| Compound | Symmetry | Theory | Result |
|---|---|---|---|
| Ca4Mg | I4/m | PET-OMat-S (machine-learned potential) | volume 38.0 Å³ per atom |
| Zr2V3Pt | P63/mmc | MACE-MPA-0 (machine-learned potential) | stiffness matrix element C44 45.20 GPa; polycrystalline Poisson's ratio ν (Hill average) 0.353; polycrystalline longitudinal elastic wave velocity vl 4.765 km s⁻¹; transverse wave speed cT in a polycrystalline solid 2.270 km s⁻¹; Debye temperature from elastic wave velocities 295.6 K |